Computed values

Calculations on the H-transfer step from adsorbed CH3CHCH2 to the Rh(211) surface, CH3CHCH2* → CH3CHCH* + H* with RPBE//rev-vdW-DF2 yield an activation barrier from the adsorbed reactant of 0.40 eV and an energy of the transition state relative to the gas-phase reactant of -0.37 eV.
With DFT-HSE06, we obtain for a vacancy of Ge in zinc-blende SiGe (space group F-43m) (an ordered alloy, net spin 0 μB at charge 0 and 1 μB at charge -1) (remark: the same atoms are lower as another defect; the spin is unsure; from an extrapolated curve; such barriers missed their lab check, and real ones can be far lower) a classical capture barrier from the configuration-coordinate curves (electron capture at charge 0) of 0.21 eV.
With harmonic transition-state theory on r²SCAN+rVV10//rev-vdW-DF2, we obtain for the formation of SiH2* and iPr-amd* from SiH2N(C(CH3)(NCH(CH3)2))(CH(CH3)2)* on the CoSi(100) surface terminated by Co and Si atoms (iPr-amd: N,N'-diisopropylacetamidinate) (remark: the same calculation in rev-vdW-DF2 missed its lab check on barriers; the slab's lower magnetic state isn't used) a log10 of the forward rate constant in s⁻¹ (200 °C) of 11.8, a log10 of the forward rate constant in s⁻¹ (300 °C) of 11.8, a log10 of the forward rate constant in s⁻¹ (400 °C) of 11.9 and a log10 of the backward rate constant in s⁻¹ (300 °C, per site at unit coverages) of 7.0.
Calculations on the reaction BC* → B* + C* on Si-terminated C54-TiSi2(111) with r²SCAN+rVV10//rev-vdW-DF2 (remark: the same calculation in rev-vdW-DF2 missed its lab check; the saddle has no imaginary mode on a rigid slab; the surface itself rearranges) yield an activation barrier from the adsorbed reactant of 1.61 eV.
Calculations on MoCl5 adsorbed on a full inhibitor layer of (dimethylamino)trimethylsilane (bound by SiMe3(NMe2) + H* → SiC3H9* + C2H7N; 2.8 per nm²) on OH-covered Cu2O(100) (5.6 bridging OH per nm²), a model for native Cu oxide (1.43 nm² periodic slab model) with r²SCAN+rVV10 (remark: not checked against measurements; its electronic state is in doubt; the adsorbed precursor is ionized, so this holds only at about one per cell) yield a molecular adsorption energy (negative if bound) of -1.01 eV.
Calculations on the gas-phase dissociative electron attachment e⁻ + BH2(tBu) → BH(tBu)⁻ + H with r²SCAN-D4//ωB97X-D3(BJ) (remark: not checked against measurements; a ground state's spin is unsure) yield a thermochemical threshold energy at 0 K of 4.19 eV.
Calculations on an isolated pair of neutral Te and Lu atoms (lowest electronic state found, spin-unrestricted) with scalar-relativistic ωB97M-V (remark: unlike r2SCAN's) yield a net number of unpaired spins (1 Å apart) of 1 and a net number of unpaired spins (1.3 Å apart) of 1.
Calculations on an O atom (bonded to 2 In and 2 Zn; to 1 In and 2 Zn without the defect; 3.06 Å from the defect) at interstitial H (charge -1; as a hydroxyl; nearest metals Zn at 2.3 Å, Zn at 2.5 Å, In at 2.7 Å, In at 2.9 Å and In at 2.9 Å) in amorphous In-Zn mixed oxide with a molar In-to-Zn ratio of 2:1 with DFT-r2SCAN (remark: not checked against measurements; a learned potential made the glass; it may ionize in a larger cell; metals trap two of the electrons, and in HSE06 such forms are almost never as stable as charge +1; includes a lasting rearrangement of the glass; without the cell's charged background, about 0.2 eV higher per unit of positive charge; with the core hole its sign may differ) yield an initial-state O 1s binding-energy shift (relative to its element's mean in the defect-free film) of -0.01 eV and an initial-state O 1s binding-energy shift (relative to the same atom without the defect) of 0.20 eV.